Calculated properties

- hydroxylated monoclinic HfO2(001), with 7.6 bridging OH per nm², Hf atom (in C7H11HfN; bonded to N and 5 C, and to 3 O of the surface) of the adsorbed product of the step O-H* + O-Hf(C5H5)(NMe2)2* → (O)2Hf(C5H5)(NMe2)* + HNMe2 (earlier: HfCp(NMe2)3 binds at O-H and loses NMe2 as HNMe2), coverage 0.95 per nm²: PBEsol ΔSCF on r2SCAN+rVV10 geometries (remark: not checked against measurements; the product may have lower forms; less sure for a transition metal in a compound) ΔBE(Hf 4f7/2) relative to Hf bonded to 3 N and 5 C in HfCp(NMe2)3(g) 0.87 eV
- cubic Sc2O3 [Ia-3], interstitial Co: HSE (remark: a lower state may be missing; less sure for a partly filled d or f shell; the host's gap may be too narrow; this method missed its lab check) (+3/+2) triple donor level above the valence band 1.16 eV, (+3/+2) triple donor level below the conduction band 4.55 eV, (+2/+1) double donor level above the valence band 2.75 eV, (+2/+1) double donor level below the conduction band 2.96 eV, (+1/−1) transition level above the valence band 5.47 eV, (+1/−1) transition level below the conduction band 0.24 eV
- amorphous oxide of In and Ga in the atomic ratio 1:2, O atom (bonded to 2 In and 1 Ga; 3.40 Å from the defect) at an O vacancy (charge 0; the missing O was bonded to 2 In and 2 Ga; nearest metals In at 1.8 Å, Ga at 2.1 Å, Ga at 2.1 Å, In at 2.6 Å and Ga at 3.3 Å): LAK on r2SCAN geometries (remark: such values missed their lab check; a learned potential made the glass) ¹⁷O NMR quadrupolar coupling parameter C_Q 5.34 MHz
- Si₀.₅Ge₀.₅(100)-(2×1) with the dangling bond of every dimer atom saturated by one Cl, F atom (bonded to Si of the surface; F-surface Si 1.61 Å) of reacted F2 (split into 2 × F (on Si)), coverage 0.82 per nm²: r2SCAN ΔSCF on r2SCAN+rVV10 geometries (remark: not checked against measurements; one random arrangement of the alloy; other products may be lower) F 1s binding energy shift relative to F bonded to F in gas-phase F₂ -5.56 eV, initial-state F 1s CLS vs F bonded to F in F₂(g) -2.17 eV, F 1s final-state shift with respect to F bound to F in gas-phase F₂ -3.39 eV
- CH₃CH(CH₃)NH* on Al-terminated Ni₂Al₃(10-11): rev-vdW-DF2 (remark: this method missed its lab check) reaction energy to form it from the gases CH₄, NH₃ and H₂ 0.22 eV
- reaction Ru(hfac)2(CO)2(g) + 8 chd(g) → Ru(s) + 9 C6H6(g) + 6 CO(g) + 12 HF(g), chd: 1,3-cyclohexadiene, hfac: hexafluoroacetylacetonate: ωB97M-V with measured sublimation enthalpies (remark: this method missed its lab check) enthalpy of reaction at 298 K -4.65 eV
- In-Ga-Zn oxide (amorphous, 4:1:1 metal atomic ratio), In atom (bonded to 6 O; 3.14 Å from the defect) at an O vacancy (charge +2; the missing O was bonded to 2 In and 1 Zn; nearest metals In at 2.3 Å, Zn at 2.4 Å, In at 2.6 Å, Zn at 2.9 Å and In at 3.1 Å): r²SCAN (remark: such values missed their lab check, which had only other elements; a learned potential made the glass) ¹¹⁵In nuclear quadrupole coupling constant (C_Q) 132 MHz, ηQ 0.47
- bare Pt(111), ordered monolayer of C6H6O (R-OH → RO* + ½ H2, R = phenyl), 5 molecules per nm², 2 per cell: BEEF-vdW on rev-vdW-DF2 geometries (remark: not checked against measurements) per-molecule reaction energy ΔEr (from the uncoated surface and gaseous reactant, ΔEr < 0 favorable) 0.53 eV, bare-substrate work function 5.92 eV
- RuAl(110)/Pca2_1-Hf₀.₅Zr₀.₅O₂(001)/RuAl(110) heterostructure under short-circuit boundary conditions, 8 cation planes thick, ordered alloy, CsCl-type RuAl strained to fit the film, abrupt single-domain model, polarization counted from cubic fluorite, with 1/2 O removed for each outermost cation at its top interface, polarized away from the top interface: PBEsol with a finer k-mesh on r2SCAN+rVV10 geometries (remark: the same calculation in HSE06 missed its lab check) n-type SBH (polarization away from the interface) 1.22 eV, n-type Schottky barrier with polarisation pointing towards the interface 1.55 eV, hole barrier Φh at the interface with negative bound polarization charge 2.84 eV, EF − EV at the interface that the polarisation points towards 2.50 eV
- amorphous In-Ga-Zn oxide (In:Ga:Zn = 1:3:6), Ga atom (with a share of the trapped electrons; neighbours O at 1.94, 1.94 and 2.08 Å; nearest metal Ga at 2.37 Å; 0.96 Å from the defect) at an O vacancy (charge 0; the missing O was bonded to 2 Ga and 1 Zn; nearest metals Ga at 1.0 Å, Ga at 2.0 Å, Zn at 2.4 Å, Zn at 3.1 Å and Zn at 3.6 Å): HSE06 ΔSCF on r2SCAN geometries (remark: not checked against measurements; a learned potential made the glass) Ga 2p core-level shift (CLS) from the mean Ga binding energy in the pristine film 0.07 eV
- α-Al2O3 [R-3c], Y on Al's site next to interstitial O, charge +2, spin 1, about C1 symmetry, nucleus: O with 3 Al at 1.80 to 1.89 Å and 1 Y at 2.21 Å, 2.16 Å from the atom with the most spin: r2SCAN on HSE06 geometries ¹⁷O quadrupole coupling constant 2.95 MHz, Voronoi atomic spin population ρ 0.226 electrons
- C [#227], Coᵢ center, charge -1: r2SCAN + T-matrix (remark: not checked against measurements) lowest resonance frequency of phonon scattering from scattering phase shifts, sharp and broad resonances alike 6.0 THz